Calculated properties

Formula  Space group  Case  Theory  Remark  Electron-phonon resistivity at 300 K [uOhm cm]  expt.
hexagonal B₂Mg  -  -  r2SCAN  -  6  resistivity 8 μΩ cm (AlB2 type, 273 K)
AgAl  #141  -  PBEsol  -  9  -
La3O2S  P-3m1  -  r2SCAN  -  41  -
Co4HfNbSi4  Cmmm  on the lattice of Co4HfZrSi4  PBEsol  -  18  -
Ir₃Ta  #194  -  r2SCAN  -  9  -
Sc₂SeTe  #166  -  r2SCAN  -  73  -
CuMoRu₅W  #38  -  PBEsol  -  28  -
BaIn₂Mg₂Na  #164  -  PBEsol  -  56  -
Y2CuGa  Fm-3m  -  PBEsol  doubtful: two programs disagree under PBEsol  112  -
Ni₃Sc₂Y  #123  at the lattice parameters of YSc₂Pd₃  r2SCAN  -  21  -
TaV  #129  at the lattice parameters of VW  PBEsol  -  20  -
Sc₂Y  #139  -  PBEsol  -  51  -